| crystal | symmetry | system | theory | remark | result |
|---|---|---|---|---|---|
| MoSi2 | I4/mmm | F trapped at a vacancy of Mo, F next to 1 Si, including the vacancy's formation, F taken from F2 gas, removed Mo referred to the pure element | PBEsol on rescaled r2SCAN geometries | not checked against measurements; vacancy energies converge slowly with the cell's size in this crystal | solution energy (without zero-point energy) 2.12 eV; solution energy (with zero-point energy from r2SCAN) 2.15 eV |
| diffusion of magnesium along the Σ3 (112)[1-10] symmetrical tilt grain boundary in face-centered cubic copper | - | - | r2SCAN | this method missed its lab check | energy of the substitutional Mg above the most stable state of Mg there 0.00 eV; energy of the pair of substitutional Mg and a vacancy on Cu sites above the most stable state of Mg there 0.58 eV; energy of the Mg interstitial or interstitialcy above the most stable state of Mg there 1.07 eV |
| baddeleyite (zirconium oxide) | - | Cl replacing O (Cl(O)), 3-fold Zr-coordinated O site, mean distance 2.09 Å, total magnetic moment 0 μB for q = +3 and 1 μB for q = +2, metastable configuration for q = +2 | r2SCAN | it has rearranged away from the named sites; the same atoms are lower as another defect; one charge is never the lowest (negative U); one charge would lose its carrier to a band; from an extrapolated curve; such values missed their lab check | relaxation energy (charge +3, from the geometry of charge +2) 1.78 eV |
| interface model of orthorhombic Hf0.5Zr0.5O2(100) on a-SiO2 | - | Hf atom (bonded to 6 O at 1.92 to 2.71 Å and 1 Si at 2.60 Å; 2.2 Å from the defect's centre; 1.2 Å into the orthorhombic Hf0.5Zr0.5O2 from the interface) at an O vacancy (charge -2; 0.4 Å into the orthorhombic Hf0.5Zr0.5O2 from the interface) in a stack | PBEsol ΔSCF on HSE06 geometries | atoms' shifts narrowly missed their lab check; one small model of the interface; the alloy is an ordered stand-in; the frozen core made Hf's shifts 21% too large in test molecules | core-level Hf 4f binding-energy shift (relative to the same atom without the defect) -1.49 eV; initial-state part of the Hf 4f shift (relative to the same atom without the defect) -1.06 eV; final-state (screening) part of the Hf 4f shift (relative to the same atom without the defect) -0.43 eV |
| amorphous 2:3:1 indium-gallium-zinc oxide | - | Zn atom (with a share of the trapped electrons; neighbours O at 2.00, 2.01 and 2.13 Å; nearest metal Ga at 2.45 Å; 1.63 Å from the defect) at an O vacancy (charge 0; the missing O was bonded to 2 In, 1 Ga and 1 Zn; nearest metals Zn at 1.6 Å, Ga at 1.7 Å, In at 2.4 Å, In at 2.6 Å and In at 3.5 Å) | r2SCAN | such values missed their lab check; a learned potential made the glass | quadrupole coupling C_Q of ⁶⁷Zn 22.4 MHz; field-gradient asymmetry η 0.66 |
| hydroxylated α-Al2O3(0001) surface with 15.3 bridging OH groups per nm² | - | gain peak (mostly the O-H stretch of hydrogen-bonded OH bonded to two Al and Ru; the higher in wavenumber of 2 such) in the infrared difference spectrum (after less before, reacting groups only, field normal to the surface, 20 cm-1 line width) of the step O-H* + RuCp2 → O-Ru(C5H5)* + CpH, 1.4 nm² surface cell | r2SCAN+rVV10 | such values missed their lab check in r2SCAN+rVV10; the product may have lower forms | harmonic wavenumber 3644 cm-1 |
| clean GaN(10-10) | - | reaction CBr4(g) → CBr3* + Br* (dissociative adsorption; CBr3 goes to the Ga atom and Br to the N atom) at two bonded surface atoms (bare Ga and bare N), 1.32 nm² cell | r2SCAN+rVV10 | - | zero-point correction to the adsorption energy before reaction 0.01 eV; zero-point correction to the reaction energy (from the separated reactants to the product) 0.00 eV |
| reaction RuCl4* → RuCl3* + Cl* on Al-terminated RuAl(100) precovered with 6.5 CH3 per nm² | - | supercell area of 1.07 nm² | rev-vdW-DF2 | the layer rearranges into a higher form than its reference, and a lower one may exist | Ru-Cl distance in the transition state (breaking bond) 3.18 Å; magnitude of the transition state's imaginary frequency (rigid slab) 77 cm-1; net Bader charge on the adsorbate in the transition state -2.64 e; zero-point correction to the forward barrier -0.02 eV |
| the reaction CoCp(CO)2* → CoCp(CO)* + CO* on Si-terminated CoSi2(111) precovered with 5.4 CH3 per nm² | - | 1.49 nm² cell | harmonic transition-state theory on optB88-vdW//rev-vdW-DF2 | the same calculation in rev-vdW-DF2 missed its lab check on clean surfaces' barriers; the surface itself rearranges; may be too fast, as any rise to the separated fragments isn't counted | log10 of the forward rate constant in s⁻¹ (200 °C) 10.9; log10 of the forward rate constant in s⁻¹ (300 °C) 11.3; log10 of the forward rate constant in s⁻¹ (400 °C) 11.6; log10 of the reaction probability per collision from the gas (300 °C, if the layer doesn't block it) 0.0 |
| In2O3 in the amorphous phase | - | O atom (neighbours In at 2.15 Å (which has 5 O), In at 2.16 Å (6 O), In at 2.16 Å (6 O), In at 2.33 Å (6 O); 2.38 Å from the defect) at interstitial H (charge -1; as H on metal; nearest metals In at 1.7 Å, In at 2.2 Å, In at 2.6 Å, In at 2.8 Å and In at 2.9 Å) | HSE06 ΔSCF on r2SCAN geometries | not checked against measurements; a learned potential made the glass; usually not the lowest form at this charge; without the cell's charged background, about 0.2 eV higher per unit of positive charge | core-level O 1s binding-energy shift (relative to its element's mean in the defect-free film) -0.31 eV |
| the first transition state in the aqueous cleavage of the Si-B bond of SiF3-BH3⁻ (a cluster model of boron-doped silicon) by HF2⁻ | - | 3 further explicit waters, etchant at 1 mol/L, associative path; at this point: Si-F forms and H transfer | ωB97M-V/SMD//B3LYP-D4 | continuum solvation is poor at so high a charge | Si-B Wiberg bond order (bond to the leaving group) 0.98; intrinsic atomic orbital charge on the central Si 1.72 e; intrinsic atomic orbital charge on the leaving B -0.84 e; Si-F Wiberg bond order (forming bond) 0.24 |
| Ni(CH2CHCH2)2 adsorbed on Ni-terminated δ-Ni2Si(100) (axes b < a < c) precovered with 8.6 SiCl per nm² | - | 1.05 nm² cell | rev-vdW-DF2 | this method missed its lab check on clean surfaces; the layer has a lower arrangement that the search missed; the clean surface was searched harder than the layer; it binds differently on the clean surface | change in adsorption energy from the clean surface (positive if weaker) 2.56 eV |
| fluorinated ZnO(10-10) (wurtzite) with F at 11.9 per nm² | - | C atom (in C5HF6O2; bonded to O and 2 C; one of 2 alike) of reacted hexafluoroacetylacetone (enol) (split into C5HF6O2 (on Zn) and H (on O)), areal coverage of 0.75 per square nanometer | r2SCAN on r2SCAN+rVV10 geometries | the surface is metastable, as it has a lower form; other products may be lower; less sure, as electrons probably drifted into a level that the hole pulls down | Bader charge of C (with the core hole, counting its charge) -0.28 e; adsorbate's gain of Bader electrons with the core hole (which overstates the charge transfer) 0.27 |
| amorphous In-Ga-Zn oxide (In:Ga:Zn = 5:1:3) | - | O atom (bonded to 1 In and 2 Ga; 3.36 Å from the defect) at interstitial H (charge -1; as a hydroxyl; nearest metals Zn at 2.4 Å, Zn at 2.5 Å, In at 2.7 Å, In at 3.0 Å and Zn at 3.1 Å) | HSE06 on r2SCAN geometries | such values missed their lab check; a learned potential made the glass; it may ionize in a larger cell; metals trap two of the electrons, and in HSE06 such forms are almost never as stable as charge +1 | quadrupole coupling C_Q of ¹⁷O 4.67 MHz |
| Si0.5Ge0.5(100)-2×1 with one H saturating the dangling bond of each dimer atom | - | etch step H2O2(g) → H2O (near the surface, with no covalent bond to it) + O (on the site's neighbour Ge and a further Ge), with the surface's Ge-Ge parted (the first reaction of H2O2 near the Si-Ge back bond of (*Ge)(*GeH)(*Si)SiH), near the site: one Ge that starts bonded to Si at 2.40, Ge at 2.43, Ge at 2.45 and Ge at 2.45 Å, 1.22 nm² cell | RPBE//r2SCAN+rVV10 | not checked against measurements; one random arrangement of the alloy | adsorption energy before reaction (negative if bound) 0.09 eV |
| one-electron reduction of [VOF2(H2O)3] to [VF2(OH)(H2O)3] in water with uptake of one H⁺ | - | - | r2SCAN-D4/SMD//B3LYP-D4 with 12 explicit outer waters | the method's mean absolute error on like measurements is 0.30 V | standard reduction potential vs SHE 0.13 V |
| amorphous gallium zinc oxide with an atomic Ga:Zn ratio of 1:2 | - | O atom (bonded to 1 Ga and 3 Zn; 3.23 Å from the defect) at an O vacancy (charge +2; the missing O was bonded to 1 Ga and 3 Zn; nearest metals Zn at 2.3 Å, Zn at 2.8 Å, Zn at 3.3 Å, Zn at 3.3 Å and Zn at 3.6 Å) | LAK on r2SCAN geometries | such values missed their lab check; a learned potential made the glass; includes a lasting rearrangement of the glass | quadrupole coupling C_Q of ¹⁷O 2.46 MHz |
| amorphous 3:1:2 indium-gallium-zinc oxide | - | Ga atom (bonded to 5 O; 3.46 Å from the defect) at interstitial H (charge -1; as a hydroxyl; nearest metals Zn at 2.6 Å, In at 2.8 Å, Ga at 2.8 Å, In at 2.8 Å and Zn at 2.9 Å) | LAK on r2SCAN geometries | such values missed their lab check; a learned potential made the glass; it may ionize in a larger cell; metals trap two of the electrons, and in HSE06 such forms are almost never as stable as charge +1 | quadrupole coupling C_Q of ⁷¹Ga -7.0 MHz |
| amorphous 3:1:1 indium-gallium-zinc oxide | - | O atom (bonded to 2 In, 1 Ga and 1 Zn; 2.32 Å from the defect) at interstitial H (charge +1; as a hydroxyl; nearest metals In at 2.6 Å, In at 2.6 Å, In at 2.6 Å, Ga at 2.7 Å and In at 2.8 Å) | LAK on r2SCAN geometries | such values missed their lab check; a learned potential made the glass; includes a lasting rearrangement of the glass | quadrupole coupling C_Q of ¹⁷O -2.94 MHz |
| Q³ α-cristobalite SiO2(101) surface (4.9 SiOH nm⁻²) | - | band of the C-H stretch of CH2 bonded to C and N (the 3rd highest in wavenumber of 3 such; 2 modes per cell) at the reacting site after the step O-H* + SiMe3(NC4H8) → O-SiMe2(NC4H8)* + CH4, 1.6 nm² surface cell | PBEsol | the product may have lower forms | mean length of the stretching bonds 1.111 Å |
| bare Mo(110) surface | - | band of the Mo-O stretch of O bonded to C and three Mo (the higher in wavenumber of 2 such; one mode per cell) at the reacting site before the step OMe* → H2C=O* + H* (earlier: OMe is adsorbed alone), 1.1 nm² surface cell | rev-vdW-DF2 | - | mean length of the stretching bonds 2.134 Å |
| beta-Si3N4 | P63/m | Hf on Si's site next to a vacancy of N, charge 0, spin 1/2, on the N site with 3 Si at a mean 1.73 Å, about Cs symmetry, nucleus: Si with 3 N at 1.72 to 1.79 Å, 2.66 Å from the atom with the most spin | r2SCAN on HSE06 geometries | the isotropic part lacks core polarization | isotropic ²⁹Si hyperfine coupling a -325 MHz; axial ²⁹Si hyperfine coupling b (A∥ = a + 2b) -24.9 MHz |
| uncoated hexagonal La2O3 (0001) | - | ordered monolayer of the sulfonic acid C12H26O3S (R-SO3H → RSO3* + H*, R = dodecyl, H* on a surface anion) | optB88-vdW on rev-vdW-DF2 geometries | not checked against measurements; a small difference, which magnifies errors; at one density or more, includes a rearrangement of the surface | reaction energy per added molecule (on going from 2.99 to 3.74 per nm², negative if favourable) -5.3 eV; reaction energy per added molecule (on going from 3.74 to 4.99 per nm², negative if favourable) 0.1 eV |
| gaseous Ni(CO)2(NCMe) | - | name: (acetonitrile)dicarbonylnickel | binary-encounter-Bethe (BEB) theory on Hartree-Fock orbitals with an ωB97M-V threshold | not checked against measurements; its ionization threshold is unsure | electron-impact ionization rate coefficient (Maxwellian electrons, kT = 2 eV) 3.5e-16 m³/s; electron-impact ionization rate coefficient (Maxwellian electrons, kT = 3 eV) 2.2e-15 m³/s; electron-impact ionization rate coefficient (Maxwellian electrons, kT = 5 eV) 1.3e-14 m³/s; electron-impact ionization rate coefficient (Maxwellian electrons, kT = 10 eV) 7.4e-14 m³/s |